crystal; space group; system; theory; remark; defect formation enthalpy ΔHf [eV]
Si3CGe2; #119; neutral vacancy on the Ge sublattice (VGe), vs. pure elements, 30 atoms/cell; GGA-PBEsol; doubtful: it includes the strain energy of another functional's geometry; -0.28
ReNCl4; I4; neutral Cl-on-N antisite, 24-atom cell, from the pure elements; r2SCAN+rVV10; doubtful: it includes the strain energy of another functional's geometry; -0.89
Sn2Si5Ge7; Imm2; neutral Ge vacancy (site 2 of 4), 28-atom cell, from the pure elements; r²SCAN; -; 2.28
rock-salt NbC; #225; neutral vacancy on the Nb sublattice (VNb), 54-atom cell, Nb-rich growth conditions; optB88-vdW; doubtful: it includes the strain energy of another functional's geometry; 4.05
Cu2Al3; P-3m1; neutral C interstitial, 30-atom cell, Cu-rich; MACE-MPA-0 (machine-learned potential); -; 1.99
GeSiN2O; #9; neutral N interstitial (N_i), vs. pure elements, 30 atoms/cell; GGA-PBE; doubtful: it includes the strain energy of another functional's geometry; 3.77
Nb5Te4; #87; neutral C interstitial (C_i), 27-atom cell, Te-rich growth conditions; LDA; doubtful: it includes the strain energy of another functional's geometry; 1.65
Si4GeSn3; P2; neutral Ge vacancy, 32-atom cell, from the pure elements; MACE-MPA-0 (machine-learned potential); -; 1.05
MoTaS4; #187; neutral vacancy on the Mo sublattice (VMo), vs. pure elements, 24 atoms/cell; vdW-DF-C09; doubtful: it includes the strain energy of another functional's geometry; 6.78
Si5C3Ge2; P3m1; neutral Si-on-C antisite (site 2 of 3), 30-atom cell, from the pure elements; GGA-PBE; -; 1.11
WGeSi; #107; neutral H interstitial (H_i), vs. pure elements, 27 atoms/cell; GGA-PBE; doubtful: it includes the strain energy of another functional's geometry; 1.29
fluorite-type LuH2; -; neutral Lu interstitial (Lu_i), 24-atom cell, Lu-rich growth conditions; r2SCAN+rVV10; doubtful: it includes the strain energy of another functional's geometry; 6.97
B2 MnPd; #221; neutral vacancy on the Pd sublattice (VPd), 32-atom cell, Pd-rich growth conditions; MACE-MPA-0 (machine-learned potential); -; 2.01
Ti2MoSi6; #21; neutral vacancy on the Mo sublattice (VMo), vs. pure elements, 36 atoms/cell; r²SCAN; -; 4.17
CdSnSb2; P3m1; neutral Sb-on-Sn antisite, 36-atom cell, from the pure elements; PET-MAD-S 1.6 (machine-learned potential); -; 0.71
Cu2In2S3Se; #5; neutral vacancy on the S sublattice (VS) (site 1 of 2), vs. pure elements, 32 atoms/cell; PET-OMat-S (machine-learned potential); -; 1.77